Simulation summary

Ba2CaF6 in Immm, point defect Cs_Ba, 1 of 8 replaced / hybrid DFT (HSE06) / theoretical largest eigenvalue gap in the neighborhood of the Fermi level 8.127 eV / theoretical gap between the highest occupied and lowest unoccupied levels 0.049 eV / total spin magnetic moment of the cell 1 Bohr magnetons / largest atomic spin magnetic moment 0.214 Bohr magnetons